Calculated properties

Compound & System & Functional & Remark & Quadrupole coupling C_Q of ¹⁷O [MHz] & Field-gradient asymmetry η \\
\hline
a-In-Ga-O (cation ratio In:Ga = 1:2) & O atom (bonded to 2 In and 1 Ga; 3.53 Å from the defect) at interstitial H (charge -1; as H on metal; nearest metals Ga at 1.6 Å, Ga at 1.8 Å, Ga at 2.9 Å, Ga at 3.1 Å and In at 3.2 Å) & DFT (r2SCAN) & such values missed their lab check; a learned potential made the glass; usually not the lowest form at this charge; includes a lasting rearrangement of the glass & 4.80 & 0.52 \\